Computed values

Formula  Space group  Case  Method  Surface energy γ [J m-2]
TaWNi6(001) surface  Pmm2  non-spin-polarized  DFT-r2SCAN  2.50